Computed values

## aqueous cleavage of the Si-O bond of Si(OH)-O at a corner of the cage Si4O6, whose other corners bear H (a cluster model of SiO2) by HF2⁻, 3 extra explicit H2O, [etchant] = 1 M, associative pathway
ωB97M-V/SMD//B3LYP-D4 results
remark: this method missed its lab check
relative Gibbs energy of the pre-reactive complex (25 °C, separated reactants as zero): 13.9 kJ mol⁻¹
ΔG_TS1 relative to the sum of the isolated reactants (Si–F bond making, T = 25 °C): 29.0 kJ mol⁻¹
free energy ΔG of the reaction intermediate referenced to infinitely separated reactants (adduct, 25 °C): 7.4 kJ mol⁻¹
ΔG‡(TS2) with respect to the separated reactants for Si–O bond scission at 25 °C: 19.6 kJ mol⁻¹
Gibbs free energy change from the separated reactants to the product complex at 25 °C: -57.0 kJ mol⁻¹

## aqueous hydrolysis of the Si-N bond of SiF3-N(SiH3)2 (Si3N4 cluster model) assisted by F⁻, 3 extra explicit H2O, [etchant] = 1 M, associative pathway
r2SCAN-D4/SMD//B3LYP-D4 results
remark: this method missed its lab check
relative Gibbs energy of the pre-reactive complex (25 °C, separated reactants as zero): 34.2 kJ mol⁻¹
free energy of intermediate 1 (adduct) at 25 °C with respect to the separated reactants: -34.6 kJ mol⁻¹
ΔG of TS2 vs. separated reactants (Si–O formation, 25 °C): -15.2 kJ mol⁻¹
Gibbs free energy change from the separated reactants to the second intermediate, an adduct, at 25 °C: -25.1 kJ mol⁻¹
relative Gibbs energy of intermediate 3 (adduct, 25 °C, separated reactants = 0): 9.5 kJ mol⁻¹
G(TS4) − G(separated reactants) for Si–F cleavage with H transfer at 25 °C: 20.5 kJ mol⁻¹

## Si nitride Si-N bond cleavage by HF + H3O⁺ (Si(OH)3-NH2 cluster, water as solvent), 3 extra explicit H2O, [preassociated etchant] = 1 M, associative mechanism
DLPNO-CCSD(T)/CBS//B3LYP-D4 plus ωB97M-V/SMD solvation results
remark: this method missed its lab check
relative Gibbs energy of the pre-reactive complex (25 °C, separated reactants as zero): -23.9 kJ mol⁻¹
G_rel of the Si–F bond-forming, H-transfer transition state TS1 (25 °C, zero at separated reactants): -8.8 kJ mol⁻¹
free energy ΔG of the reaction intermediate referenced to infinitely separated reactants (adduct, 25 °C): -60.9 kJ mol⁻¹
G_rel of transition state 2 (H transfer and Si–N bond rupture, 25 °C, zero at the isolated reactants): -36.9 kJ mol⁻¹
Gibbs free energy change from the separated reactants to the product complex at 25 °C: -114.0 kJ mol⁻¹

## the aqueous cleavage of the Si-N bond of SiF3-NHSiH3 (a cluster model of silicon nitride) by water (helped by F⁻), 3 further explicit waters, etchant at 1 mol/L, associative path
r2SCAN-D4/SMD//B3LYP-D4 results
remark: this method missed its lab check
relative Gibbs energy of the pre-reactive complex (25 °C, separated reactants as zero): 13.0 kJ mol⁻¹
ΔG_TS1 relative to the sum of the isolated reactants (Si–F bond making, T = 25 °C): 17.9 kJ mol⁻¹
free energy of intermediate 1 (adduct) at 25 °C with respect to the separated reactants: -36.2 kJ mol⁻¹
ΔG of TS2 vs. separated reactants (Si–O formation, 25 °C): -4.3 kJ mol⁻¹
Gibbs free energy change from the separated reactants to the second intermediate, an adduct, at 25 °C: -11.7 kJ mol⁻¹
relative free energy of TS3 (2 H transfers, 25 °C, isolated reactants = 0): -7.0 kJ mol⁻¹

## oxidation of the Si–Ge bond in Si(OSiH3)2(GeH3)-GeH3 (a cluster model of native-oxide-covered SiGe) by aqueous H2O2, 3 additional explicit water molecules, 1 M etchant, stepwise oxidation
r2SCAN-D4/SMD//B3LYP-D4 results
remark: this method missed its lab check
relative Gibbs energy of the pre-reactive complex (25 °C, separated reactants as zero): 29.2 kJ mol⁻¹
free energy ΔG of the reaction intermediate referenced to infinitely separated reactants (adduct, 25 °C): 59.6 kJ mol⁻¹
Gibbs energy of the second transition state relative to the separated reactants (Ge-O forms, Si-Ge breaks, O-O breaks and 2 H transfers, 25 °C): 57.1 kJ/mol
Gibbs free energy change from the separated reactants to the product complex at 25 °C: -439.7 kJ mol⁻¹

## aqueous cleavage of the Si-O bond of Si(OH)-O at a corner of the cage Si4O6, whose other corners bear H (a cluster model of SiO2) by HF with H3O⁺, 3 extra explicit H2O, [preassociated etchant] = 1 M, associative mechanism
LC-ωPBE-D3(BJ)/SMD//B3LYP-D4 results
remark: this method missed its lab check
relative Gibbs energy of the pre-reactive complex (25 °C, separated reactants as zero): 35.2 kJ mol⁻¹
G_rel of the Si–F bond-forming, H-transfer transition state TS1 (25 °C, zero at separated reactants): 50.4 kJ mol⁻¹
free energy ΔG of the reaction intermediate referenced to infinitely separated reactants (adduct, 25 °C): 45.2 kJ mol⁻¹
G_rel of transition state 2 (H transfer and Si–O bond rupture, 25 °C, zero at the isolated reactants): 44.4 kJ mol⁻¹
Gibbs free energy change from the separated reactants to the product complex at 25 °C: -52.2 kJ mol⁻¹

## the aqueous cleavage of the Si-N bond of Si(NH2)3-NHSiF3 (a cluster model of silicon nitride) by OH⁻, 3 further explicit waters, etchant at 1 mol/L, associative path
LC-ωPBE-D3(BJ)/SMD//B3LYP-D4 results
remark: this method missed its lab check
relative Gibbs energy of the pre-reactive complex (25 °C, separated reactants as zero): 19.8 kJ mol⁻¹
G_rel of the Si–O bond-forming, H-transfer transition state TS1 (25 °C, zero at separated reactants): 73.2 kJ mol⁻¹
free energy ΔG of the reaction intermediate referenced to infinitely separated reactants (adduct, 25 °C): 35.6 kJ mol⁻¹
ΔG‡(TS2) with respect to the separated reactants for Si–N bond scission at 25 °C: 60.7 kJ mol⁻¹
Gibbs free energy change from the separated reactants to the product complex at 25 °C: -10.6 kJ mol⁻¹

## Si–O bond scission in aqueous SiF3-OSi(OH)2F, a molecular model of SiO2, by H2O with the aid of H3PO4, 3 extra explicit H2O, [etchant] = 1 M, associative pathway
r2SCAN-D4/SMD//B3LYP-D4 results
remark: this method missed its lab check
relative Gibbs energy of the pre-reactive complex (25 °C, separated reactants as zero): -1.9 kJ mol⁻¹
free energy of intermediate 1 (adduct) at 25 °C with respect to the separated reactants: 8.0 kJ mol⁻¹
ΔG of TS2 vs. separated reactants (H transfer, 25 °C): 13.1 kJ mol⁻¹
Gibbs free energy change from the separated reactants to the second intermediate, an adduct, at 25 °C: 2.2 kJ mol⁻¹
ΔG(isolated reactants → TS3) at 25 °C with Si-O bond breaking and H transfer in TS3: 29.4 kJ mol⁻¹
Gibbs free energy change from the separated reactants to the product complex at 25 °C: 18.5 kJ mol⁻¹

## acid hydrolysis of the Ti–O bond in the TiO2 cluster model TiF3-OTi(OH)3 by aqueous H3O⁺, microsolvated by 3 additional H2O, c(etchant) = 1 mol/L, bond hydrolysis
PBE0-D3(BJ)/SMD//B3LYP-D4 results
remark: this method missed its lab check; probably too high, as the hydronium must stay beside the bond; includes the metal's uptake of water; the metal may hold too few waters; forms with a further bridge, which can be much lower, were left out
relative Gibbs energy of the pre-reactive complex (25 °C, separated reactants as zero): -7.2 kJ mol⁻¹
ΔG_TS relative to the free reactants for Ti–O bond scission at 25 °C: 44.0 kJ mol⁻¹
Gibbs free energy change from the separated reactants to the product complex at 25 °C: 33.9 kJ mol⁻¹

## aqueous cleavage of the Si-O bond of SiH2(SiH3)-OH (a cluster model of silicon) by HF2⁻, 3 extra explicit H2O, [etchant] = 1 M, associative pathway
PBE0-D3(BJ)/SMD//B3LYP-D4 results
remark: this method missed its lab check
relative Gibbs energy of the pre-reactive complex (25 °C, separated reactants as zero): 17.3 kJ mol⁻¹
ΔG_TS1 relative to the sum of the isolated reactants (Si–F bond making, T = 25 °C): 58.0 kJ mol⁻¹
free energy ΔG of the reaction intermediate referenced to infinitely separated reactants (adduct, 25 °C): 33.4 kJ mol⁻¹
ΔG(TS2, Si–O cleavage + 2 H transfers) vs. separated reactants at 25 °C: 41.7 kJ mol⁻¹
Gibbs free energy change from the separated reactants to the product complex at 25 °C: 1.1 kJ mol⁻¹

## F⁻ attack on Si(OH)3-CH(SiH3)2 (a cluster representing SiC or SiCO) with Si–C cleavage in water, 3 extra explicit H2O, [etchant] = 1 M, associative pathway
PBE0-D3(BJ)/SMD//B3LYP-D4 results
remark: this method missed its lab check
relative Gibbs energy of the pre-reactive complex (25 °C, separated reactants as zero): 6.6 kJ mol⁻¹
ΔG_TS1 relative to the sum of the isolated reactants (Si–F bond making, T = 25 °C): 51.1 kJ mol⁻¹
free energy ΔG of the reaction intermediate referenced to infinitely separated reactants (adduct, 25 °C): 37.1 kJ mol⁻¹
G_rel(TS2) at 25 °C (Si–C bond rupture and H transfer, separated reactants = 0): 106.2 kJ mol⁻¹
Gibbs free energy change from the separated reactants to the product complex at 25 °C: -46.4 kJ mol⁻¹

## Sn(OH)3-NHSn(OH)3 + H3O⁺ acid hydrolysis reaction (aq, Sn–N cleavage, cluster model of oxidized Sn nitride surface), microsolvated by 3 additional H2O, c(etchant) = 1 mol/L, bond hydrolysis
PBE0-D3(BJ)/SMD//B3LYP-D4 results
remark: this method missed its lab check; includes the metal's uptake of water; the metal may hold too few waters; forms with a further bridge, which can be much lower, were left out
relative Gibbs energy of the pre-reactive complex (25 °C, separated reactants as zero): -87.2 kJ mol⁻¹
Gibbs free energy change from the separated reactants to the product complex at 25 °C: -89.4 kJ mol⁻¹

## aqueous oxidation of the Si-Si bond of SiH3-SiH3 (a cluster model of silicon) by peracetic acid with HF, one-step oxidation mechanism, with 3 additional explicit waters, etchant as a preformed complex at 1 M
ωB97M-V/SMD//B3LYP-D4 results
remark: this method missed its lab check
relative Gibbs energy of the pre-reactive complex (25 °C, separated reactants as zero): 28.6 kJ mol⁻¹
Gibbs energy of the transition state relative to the separated reactants (2 Si-O bonds form, Si-Si breaks, O-O breaks and 4 H transfers, 25 °C): 120.9 kJ/mol
Gibbs free energy change from the separated reactants to the product complex at 25 °C: -482.2 kJ mol⁻¹

## reaction of the F⁻ anion with the silicon nitride model compound SiF3-NHSiH3 to break the Si–N bond under aqueous conditions, 1 further explicit water, etchant at 1 mol/L, associative path
r2SCAN-D4/SMD//B3LYP-D4 results
remark: this method missed its lab check; with so few waters the separated reactants lie too high, so the etchant seems too reactive
relative Gibbs energy of the pre-reactive complex (25 °C, separated reactants as zero): -4.7 kJ mol⁻¹
ΔG_TS1 relative to the sum of the isolated reactants (Si–F bond making, T = 25 °C): 2.4 kJ mol⁻¹
free energy of intermediate 1 (adduct) at 25 °C with respect to the separated reactants: -77.6 kJ mol⁻¹
Gibbs free energy of TS2 (Si–O bond formation with H transfer) relative to the separated reactants at 25 °C: -18.0 kJ mol⁻¹
Gibbs free energy change from the separated reactants to the second intermediate, an adduct, at 25 °C: -88.6 kJ mol⁻¹
ΔG(TS3, Si–N cleavage) vs. separated reactants at 25 °C: -73.2 kJ mol⁻¹

## oxidation of the Ge–Si bond in the SiGe cluster model GeH2(SiH3)-SiH3 by Cl2 in aqueous solution, oxidation in a single elementary step, 1 molar etchant, 3 more waters included explicitly
r2SCAN-D4/SMD//B3LYP-D4 results
remark: this method missed its lab check
relative Gibbs energy of the pre-reactive complex (25 °C, separated reactants as zero): 29.6 kJ mol⁻¹
Gibbs energy of activation Δ‡G at 25 °C referenced to the separated reactants (Ge–Cl and Si–Cl bond making, Ge–Si and Cl–Cl bond breaking): 68.9 kJ mol⁻¹
Gibbs free energy change from the separated reactants to the product complex at 25 °C: -313.8 kJ mol⁻¹

## hydrolytic cleavage of the Si-Si bond of SiHF2-SiH3 in liquid water (cluster model for Si), associative reaction in pure water with 3 more waters included explicitly
ωB97M-V/C-PCM//B3LYP-D4 results
remark: this method missed its lab check
relative Gibbs energy of the pre-reactive complex (25 °C, separated reactants as zero): 18.9 kJ mol⁻¹
ΔG‡(TS1) relative to separated reactants (Si–O formation + 2 H transfers, 25 °C): 60.3 kJ mol⁻¹
free energy ΔG of the reaction intermediate referenced to infinitely separated reactants (adduct, 25 °C): 37.8 kJ mol⁻¹
Gibbs energy at 25 °C of the second activated complex (Si–Si bond scission and 3 hydrogen transfers) taking the separated reactants as zero: 97.3 kJ mol⁻¹
Gibbs free energy change from the separated reactants to the product complex at 25 °C: -108.0 kJ mol⁻¹